Simulation summary

[r²SCAN] Ba6Bi2Al12O27 [R3]: single-crystal elastic constant C11 = 150 GPa, single-crystal elastic constant C12 = 56.8 GPa, single-crystal elastic constant C13 = 58.3 GPa, single-crystal elastic constant C33 = 143 GPa, single-crystal elastic constant C44 = 47.5 GPa, single-crystal elastic constant C14 = 3.8 GPa
[r2SCAN+U] Tl5Np2Cl12 [P1]: total spin moment (SOC included) = 6.75 μB per formula unit
[r2SCAN+U] Ag5Cu2F12 [Cm]: mean net atomic charge of Ag from Bader analysis = 1.09 e, mean net atomic charge of Cu from Bader analysis = 1.44 e, mean net atomic charge of F from Bader analysis = -0.69 e
[r2SCAN+rVV10] K2Li2PaSe4 [C2/m]: n(K 3p) per atom summed over filled states = 6.0, occupied K 3p band centre relative to the VBM = -14.76 eV, n(Pa 6d) per atom summed over filled states = 2.4, n(Pa 5f) per atom summed over filled states = 1.8, occupied Pa 5f band centre relative to the VBM = -1.01 eV, n(Se 4p) per atom summed over filled states = 4.9
[r²SCAN] CaYZnIn [P4mm]: bulk modulus B_0 = 48 GPa
[r²SCAN] Sr2MgRh3As4 [P-4m2]: σ_abs/V for a small spherical nanoparticle in water at λ = 400–700 nm = 29 μm²/μm³, σ_abs/V for a small spherical nanoparticle in water at λ = 700–1350 nm = 7.5 μm²/μm³
[HSE06] K5Tl3O [Cmcm]: calculated VBM–CBM gap = 0.31 eV
[r2SCAN+rVV10] Ba2CaSb2 [Ibam]: hole effective mass along [010] = 0.25 m_e, hole mass parallel to the c-axis = 0.32 m_e, hole mass along the a-axis = 2.1 m_e
[r²SCAN] RbBeUS4 [P21/m]: conduction-band effective mass = 2.50 m_e
[r2SCAN+rVV10] CaGa2Sb2 [R-3m]: centre of gravity of the occupied Sb 5p states with respect to the Fermi energy = -3.21 eV
[r2SCAN+rVV10] SnSe [I4mm]: formation energy = -0.44 eV atom⁻¹ [experimental value: SnSe (Pnma): formation enthalpy = -21.5 kcal/mol (298 K)]
[r2SCAN+rVV10 shifted to the HSE06 gap] K2SrBr2Cl2 [C2/m]: threshold energy for direct absorption of 1 per micrometer = 5.81 eV, calculated absorption onset energy minus bandgap = 0.12 eV, threshold energy for direct absorption of 10 per micrometer = 6.77 eV, α_dir(589 nm) = 0.00 per μm, limiting efficiency of a 0.5-micrometre-thick solar cell based on the direct absorption spectrum = 0.0 %